Simulation summary

## ordered LiSn<sub>0.5</sub>Ge<sub>0.5</sub>S<sub>2</sub> (space group Cm), -0.5% biaxial strain parallel to (100)
SCAN+rVV10 results
CBM effective mass: 0.49 m₀